HSE06 hybrid DFT gives CaPtCN [P4/nmm, no. 129] (remark: doubtful: it includes the strain energy of another functional's geometry) an enthalpy of formation of -0.37 eV atom⁻¹.

PET-MAD-S 1.6 (machine-learned potential) predicts that AgAs2F12 [P-1, no. 2] (remark: doubtful: it includes the strain energy of another functional's geometry) has an enthalpy of formation of -2.06 eV atom⁻¹.

DFT-LDA gives Sc2HfGaC [P4/mmm] an enthalpy of formation of -0.68 eV atom⁻¹.

DFT-LDA predicts that LaHS2 [P21/m, no. 11] (remark: doubtful: it includes the strain energy of another functional's geometry) has an enthalpy of formation of -1.53 eV atom⁻¹.

AM05 predicts that NiPd5GeSi2 [Amm2] (remark: doubtful: it includes the strain energy of another functional's geometry) has an enthalpy of formation of -0.67 eV atom⁻¹.

PET-OMAD-S (machine-learned potential) predicts that Pd3Sn [Pmmn, no. 59] has an enthalpy of formation of -0.52 eV atom⁻¹.

r2SCAN+rVV10+SOC predicts that TaW2Ru [C2/m] has an enthalpy of formation of -0.01 eV atom⁻¹.

RPA@r2SCAN gives Ti2VRh [P4/mmm, no. 123] an enthalpy of formation of -0.44 eV atom⁻¹.

r2SCAN meta-GGA gives ScRhPdCd [F-43m, no. 216] an enthalpy of formation of -0.73 eV atom⁻¹.

r2SCAN+D3(BJ) predicts that CdMg2S2O [Cm] (remark: doubtful: it includes the strain energy of another functional's geometry) has an enthalpy of formation of -1.64 eV atom⁻¹.

r2SCAN+SOC gives CdHg3Se2STe [Cm, no. 8] an enthalpy of formation of -0.36 eV atom⁻¹.

r2SCAN meta-GGA gives ScV3N4 [Cmmm] an enthalpy of formation of -1.39 eV atom⁻¹.

r2SCAN+D3(BJ) gives AlSe [R3m] an enthalpy of formation of -0.81 eV atom⁻¹.

rSCAN predicts that NaBiSe2 [R3m, no. 160] has an enthalpy of formation of -0.81 eV atom⁻¹.

PET-OMat-S (machine-learned potential) gives Rb3RhH6 [Fm-3m, no. 225] an enthalpy of formation of -0.31 eV atom⁻¹.

HSE06 hybrid DFT gives Y2OsAgC [P4/mmm] an enthalpy of formation of -0.46 eV atom⁻¹.

GGA-PBEsol predicts that TaCu2 [P63/mmc, no. 194] has an enthalpy of formation of 0.23 eV atom⁻¹.

TPSS gives PtRh3 [P4/mmm, no. 123] an enthalpy of formation of -0.02 eV atom⁻¹.

BEEF-vdW predicts that MgHfZn2 [Fm-3m] has an enthalpy of formation of -0.12 eV atom⁻¹.

r2SCAN meta-GGA gives Lu5YO9 [P31m, no. 157] an enthalpy of formation of -3.80 eV atom⁻¹.

GGA-PBEsol predicts that magnesium orthostannate [P-3m1, no. 164] has an enthalpy of formation of -2.14 eV atom⁻¹.

GGA-PBEsol predicts that Sn2Si3Ge3 [Pm, no. 6] has an enthalpy of formation of 0.08 eV atom⁻¹.

DFT-LDA gives KCu2As2 [I4/mmm, no. 139] (remark: doubtful: it includes the strain energy of another functional's geometry) an enthalpy of formation of -0.21 eV atom⁻¹.

GGA-PBEsol predicts that InGa5ScN7 [R3m, no. 160] has an enthalpy of formation of -0.60 eV atom⁻¹.

r2SCAN+SOC predicts that TiHfN2 [R-3m, no. 166] has an enthalpy of formation of -1.89 eV atom⁻¹.

HSE06 hybrid DFT gives TaSi4C5 [P3m1, no. 156] an enthalpy of formation of -0.11 eV atom⁻¹.

GAM gives Rb2AuF [R-3m, no. 166] an enthalpy of formation of -1.45 eV atom⁻¹.

PBEsol+D3 gives MgGa2SnN4 [Pmm2, no. 25] (remark: doubtful: it includes the strain energy of another functional's geometry) an enthalpy of formation of -0.68 eV atom⁻¹.

GGA-PBEsol gives TiIr2In [P4/mmm, no. 123] an enthalpy of formation of -0.46 eV atom⁻¹.

optB88-vdW predicts that Pb4MgS3Se2 [I4mm] has an enthalpy of formation of -0.82 eV atom⁻¹.

PET-OMAD-S+D3(BJ) (machine-learned potential) gives InGeAsS [P3m1, no. 156] an enthalpy of formation of -0.26 eV atom⁻¹.

OFR2 predicts that La2PdGa [Amm2, no. 38] (remark: doubtful: it relaxed to a cell whose proportions differ from the given one's by over 8%) has an enthalpy of formation of -0.69 eV atom⁻¹.